Simulation summary

We ran r2SCAN on CrAgAu6 (P4/mmm) and found that its mean atomic volume is 17 Å³/atom.

When triclinic silver chromium tantalum sulfide Ag2Cr3TaS8 (P1) is calculated with r2SCAN, the mean atomic volume is 21 Å³/atom.

We ran r2SCAN on tetragonal Sr-Zn-Al-Sn compound Sr2Zn4AlSn3 (P-4m2) and found that its mean atomic volume is 23 Å³/atom.

When Fr2LiVS4 (Fddd) is calculated with r2SCAN+rVV10, the mean atomic volume is 31 Å³/atom.

We ran r2SCAN+rVV10 on monoclinic rubidium silver copper telluride RbAg2CuTe2 (C2/m) and found that its mean atomic volume is 27 Å³/atom.

We ran r2SCAN on orthorhombic magnesium gallium fluoride MgGaF5 (Immm) and found that its mean atomic volume is 12 Å³/atom.

We ran r2SCAN+rVV10 on monoclinic Na3NpO4(OH)2·6H2O (C2/c) and found that its mean atomic volume is 9 Å³/atom.

When tetragonal Ca-Cu-Au-Zn compound Ca2CuAu3Zn4 (P-4m2) is calculated with r2SCAN, the mean atomic volume is 19 Å³/atom.